When Y₂TiAlN [P4/mmm, #123] is calculated with r2SCAN meta-GGA, the absorptive part ε2 of the interband dielectric function averaged from 800 to 2500 nm is 19.
We ran r2SCAN meta-GGA on MgZn₆Ga [Pmm2, #25] (remark: elastically unstable) and found that its crystallographic density Dx is 6.30 g/cm³.
We ran r²SCAN+U shifted to the HSE06 gap on Ba₃Mo₂O₂(PO₄)₄ [P1̄, #2] and found that its direct-transition absorption onset at α = 1 × 10⁴ cm⁻¹ is 3.06 eV, its computed absorption onset energy minus bandgap is 0.25 eV, its direct-transition absorption onset at α = 10 × 10⁴ cm⁻¹ is 4.37 eV, its α_direct at λ = 589 nm is 0.00 per μm and its ideal solar cell efficiency for a 0.5 μm thick absorber with direct absorption only is 2.2 %.
We ran r2SCAN meta-GGA on Y₂Al₃ [Fdd2, #43] and found that its G is 46.8 GPa, its elastic modulus is 116 GPa, its Poisson ratio (ν) is 0.24, its crystallographic density Dx is 3.81 g/cm³, its B is 74.0 GPa and its universal anisotropy index A^U is 0.13.